Calculated properties

zinc blende AlN with Be on 8.33% of the cation sites and Hf on 8.33% of the cation sites, stress-free, one quasi-random Al40Be4Hf4N48 cell
functional: r²SCAN
remark: not checked against measurements
energy relative to the wurtzite phase: 43.9 meV per formula unit

zinc blende GaN co-doped with 12.5% Mg and 12.5% Sn on the cation sites, no applied stress, one SQS realization with cell contents Ga$_{36}$Mg$_6$Sn$_6$N$_{48}$
functional: HSE06 on r2SCAN+rVV10 geometries
remark: not checked against measurements
energy relative to the wurtzite phase: 2.7 meV per formula unit

zinc blende AlN co-doped with 4.17% Sr and 4.17% Zr on the cation sites, no applied stress, one SQS realization with cell contents Al$_{44}$Sr$_2$Zr$_2$N$_{48}$
functional: GGA-PBEsol
remark: not checked against measurements
energy relative to the wurtzite phase: 69.2 meV per formula unit

zinc blende AlN co-doped with 37.5% Mg and 12.5% Mo on the cation sites, no applied stress, one SQS realization with cell contents Al$_{24}$Mg$_{18}$Mo$_6$N$_{48}$
functional: GGA-PBEsol
remark: not checked against measurements; an electronic state is unsure; a structure has almost no gap, so the k-mesh may be too coarse
energy relative to the wurtzite phase: 6.2 meV per formula unit

layered hexagonal (held flat) ZnO with Se on 4.17% of the anion sites, stress-free, Zn48O46Se2 cell
functional: GGA-PBEsol
remark: not checked against measurements
energy relative to the wurtzite phase: 153.0 meV per formula unit

h-BN-like Zn$_{0.67}$Mg$_{0.33}$O with 4.17% Ti and 4.17% compensating vacancies on the cation sublattice, constrained to be planar, no applied stress, one SQS realization with cell contents Zn$_{28}$Mg$_{16}$Ti$_2$O$_{48}$
functional: HSE06 on r2SCAN+rVV10 geometries
remark: not checked against measurements
energy relative to the wurtzite phase: 19.2 meV per formula unit

rock-salt AlN co-doped with 8.33 at.% Sr and 8.33 at.% Ge (cation basis), no applied stress, one SQS realization with cell contents Al$_{40}$Sr$_4$Ge$_4$N$_{48}$
functional: r²SCAN
remark: the same calculation in r2SCAN+rVV10 missed its lab check
energy relative to the wurtzite phase: 502.3 meV per formula unit

zinc blende Al$_{0.67}$Sc$_{0.33}$N co-doped with 8.33% Mg and 8.33% Si on the cation sites, no applied stress, one SQS realization with cell contents Al$_{24}$Sc$_{16}$Si$_4$Mg$_4$N$_{48}$
functional: LDA
remark: not checked against measurements
energy relative to the wurtzite phase: 88.4 meV per formula unit

rock-salt AlN co-doped with 8.33 at.% Mg and 8.33 at.% Sn (cation basis), no applied stress, one SQS realization with cell contents Al$_{40}$Mg$_4$Sn$_4$N$_{48}$
functional: GGA-PBEsol
remark: the same calculation in r2SCAN+rVV10 missed its lab check
energy relative to the wurtzite phase: 223.6 meV per formula unit

zinc blende Al0.75Sc0.25N with Mg on 8.33% of the cation sites and Hf on 8.33% of the cation sites, stress-free, one quasi-random Al28Sc12Hf4Mg4N48 cell
functional: r²SCAN
remark: not checked against measurements
energy relative to the wurtzite phase: 119.0 meV per formula unit

layered hexagonal (held flat) AlN with Mg on 8.33% of the cation sites and V on 4.17% of the cation sites, stress-free, one quasi-random Al42Mg4V2N48 cell
functional: GGA-PBEsol
remark: not checked against measurements
energy relative to the wurtzite phase: 134.6 meV per formula unit

layered hexagonal Al$_{0.75}$Sc$_{0.25}$N alloyed with Zn and Hf (4.17% and 4.17% of the cation sublattice, respectively), flat layers imposed, no applied stress, one SQS realization with cell contents Al$_{32}$Sc$_{12}$Hf$_2$Zn$_2$N$_{48}$
functional: HSE06 on r2SCAN+rVV10 geometries
remark: not checked against measurements
energy relative to the wurtzite phase: 91.9 meV per formula unit

ZB ZnS containing 33.3% cadmium (cation basis), no applied stress, one SQS realization with cell contents Zn$_{32}$Cd$_{16}$S$_{48}$
functional: r²SCAN
remark: not checked against measurements
energy relative to the wurtzite phase: -4.4 meV per formula unit

layered hexagonal Al$_{0.75}$Sc$_{0.25}$N alloyed with Mg and Si (2.08% and 2.08% of the cation sublattice, respectively), flat layers imposed, no applied stress, one SQS realization with cell contents Al$_{34}$Sc$_{12}$SiMgN$_{48}$
functional: GGA-PBEsol
remark: not checked against measurements
energy relative to the wurtzite phase: 76.5 meV per formula unit

zinc blende AlN with Mg on 16.7% of the cation sites and Ge on 16.7% of the cation sites, stress-free, one quasi-random Al32Mg8Ge8N48 cell
functional: r2SCAN+rVV10
remark: not checked against measurements
energy relative to the wurtzite phase: 21.3 meV per formula unit

P-doped layered hexagonal GaN, held flat, with P on 2.08% of anion sites, relaxed lattice, Ga$_{48}$PN$_{47}$ simulation cell
functional: HSE06 on r2SCAN+rVV10 geometries
remark: not checked against measurements
energy relative to the wurtzite phase: 492.3 meV per formula unit

ZnO:Co (8.33 cat%), layered hexagonal structure with the layers fixed flat, no applied stress, one SQS realization with cell contents Zn$_{44}$Co$_4$O$_{48}$
functional: GGA-PBEsol
remark: not checked against measurements; a structure has almost no gap, so the k-mesh may be too coarse
energy relative to the wurtzite phase: 121.4 meV per formula unit

zinc blende AlN co-doped with 12.5% Li and 25% Hf on the cation sites, no applied stress, one SQS realization with cell contents Al$_{30}$Hf$_{12}$Li$_6$N$_{48}$
functional: r²SCAN
remark: not checked against measurements
energy relative to the wurtzite phase: 148.2 meV per formula unit

rock-salt AlN co-doped with 12.5 at.% Li and 25 at.% Si (cation basis), no applied stress, one SQS realization with cell contents Al$_{30}$Si$_{12}$Li$_6$N$_{48}$
functional: r2SCAN+rVV10
remark: this method missed its lab check
energy relative to the wurtzite phase: 344.1 meV per formula unit

rock salt AlN with Be on 8.33% of the cation sites and Sn on 8.33% of the cation sites, stress-free, one quasi-random Al40Be4Sn4N48 cell
functional: LDA
remark: the same calculation in r2SCAN+rVV10 missed its lab check
energy relative to the wurtzite phase: 276.5 meV per formula unit

layered hexagonal (held flat) BeO with Mg on 25% of the cation sites, stress-free, one quasi-random Be36Mg12O48 cell
functional: LDA
remark: not checked against measurements
energy relative to the wurtzite phase: 251.6 meV per formula unit